Q: What does rev-vdW-DF2 give for cleavage of adsorbed cyclo[CH(SiCl)CHCHCHCH] into adsorbed cyclopentadienyl and adsorbed SiCl on the Si-terminated CoSi2(111) surface?
A: The Si-C bond length in the transition state (breaking bond) is 3.02 Å, the magnitude of the imaginary frequency at the transition state in the rigid-slab approximation is 93 cm-1, the net Bader charge of the adsorbate at the transition state is -0.60 e and the ΔE_ZPE‡ for the forward reaction is -0.03 eV.

Q: What does rev-vdW-DF2 give for the reaction Si(CH3)2(N(C(CH3)(NCH3))(CH3))* → Si(CH3)(N(C(CH3)(NCH3))(CH3))* + CH3* on Ru(0001)?
A: The Si-C bond length in the transition state (breaking bond) is 2.26 Å, the magnitude of the imaginary frequency at the transition state in the rigid-slab approximation is 148 cm-1, the net Bader charge of the adsorbate at the transition state is 0.12 e and the ΔE_ZPE‡ for the forward reaction is -0.02 eV.